Calculated properties

r2SCAN+rVV10 gives the reaction MoCl5 → MoCl4* + Cl* at a full inhibitor layer of hexafluoroacetylacetone (enol) (bound by Hhfac → C5HO2F6* + ½ H2; 2.8 per nm²) on bare TiN(100) (1.78 nm² cell) (remark: an unconfirmed saddle) a Bader charge of the reacting Ti atom at the transition state of 1.91 e, a Bader charge of the reacting Mo atom at the transition state of 1.88 e and a Bader charge of the reacting Cl atom at the transition state of -0.70 e.